Simulation summary

Calculations on an O atom (bonded to 1 Ga and 3 Zn; 3.59 Å from the defect) at an O vacancy (charge +2; the missing O was bonded to 2 In and 1 Ga; nearest metals In at 2.1 Å, In at 2.5 Å, Ga at 2.6 Å, Ga at 3.2 Å and Zn at 3.6 Å) in low-density a-InGaZnO<sub>4</sub> model with ρ = 5.53 g·cm⁻³ with HSE06 on r2SCAN geometries (remark: such values missed their lab check; a learned potential made the glass; includes a lasting rearrangement of the glass) yield a nuclear quadrupole coupling constant C_Q of ¹⁷O of 2.77 MHz.